- Ca2CdAsBi [Cmc21]: LDA (remark: doubtful: it includes the strain energy of another functional's geometry) ΔE_f -0.86 eV/atom